Calculated properties

Na2Bi in No. 71 / DFT-r2SCAN / density: 5.04 g/cm³ / energy above competing phases: 20 meV/atom / cohesive energy: 1.93 eV/atom / states at Fermi level: 0.18 per eV per atom
BaPt2Al in No. 62 / DFT-r2SCAN / density: 10.57 g/cm³ / energy above competing phases: 151 meV/atom / cohesive energy: 5.09 eV/atom / states at Fermi level: 0.35 per eV per atom